KTlCdSnTe4 in I222, (001) surface, 12.7 Å film; MS1 (remark: doubtful: it includes the strain energy of another functional's geometry); surface energy per unit area: 0.13 J/m2
TiTaSi in P4/nmm, (100) surface, 10.7 Å film; LDA; density of states within about 0.2 eV of the Fermi energy: 0.840 states/eV per atom
MgSn3O4 in No. 12, 2D sheet, 1L nanosheet; r2SCAN+D3(BJ); valence band maximum below the vacuum level: 5.27 eV
AuCu4 in Immm, (010) surface, 7.1 Å film; HSE06; density of states within about 0.2 eV of the Fermi energy: 0.257 states/eV per atom
V2Ni8AlGa in No. 2; PBEsol+DMFT; calculated bandgap: 0.00 eV
NiZrP2 (100) surface in No. 129, 7.2 Å thick film; PBEsol; density of states within about 0.2 eV of the Fermi energy: 0.661 states/eV per atom
Ga2AlBAs4 (010) surface in No. 8, 5.7 Å thick film; HISS; valence band maximum below the vacuum level: 5.75 eV
TeSe (001) surface in No. 19, 11.2 Å thick film; AM05; electron affinity: 3.96 eV